Simulation summary

When Mo$_{3}$Pd [Pm-3m, No. 221] is calculated with PBEsol, the density is 10.91 g/cc, the mean nearest-neighbour (NN) spacing is 2.769 angstrom, the unit cell dimension a is 3.916 angstrom and the average Pd-site bond length (12 nearest neighbors) is 2.769 angstrom.
We ran PBEsol on h-ScN [P6$_{3}$/mmc, No. 194] and found that its density is 3.709 g/cc, its mean nearest-neighbour (NN) spacing is 2.134 angstrom, its unit cell dimension a is 3.697 angstrom, its unit-cell parameter c is 4.460 angstrom and its average Sc-site bond length (4 nearest neighbors) is 2.158 angstrom. When ScN (Fm-3m) is measured, the density is 4.2 g/cm³.
When AuIn [P3m1, No. 156] is calculated with PBEsol, the density is 11.57 g/cc, the mean nearest-neighbour (NN) spacing is 2.757 angstrom, the unit cell dimension a is 3.696 angstrom, the unit-cell parameter c is 7.563 angstrom and the average Au-site bond length (12 nearest neighbors) is 3.219 angstrom.
We ran PBEsol on SnGa$_{2}$O$_{4}$ [Ama2, No. 40] and found that its density is 5.164 g/cc, its mean nearest-neighbour (NN) spacing is 1.885 angstrom, its unit cell dimension a is 8.441 angstrom, its b is 9.488 angstrom, its unit-cell parameter c is 5.174 angstrom and its average Sn-site bond length (3 nearest neighbors) is 2.208 angstrom.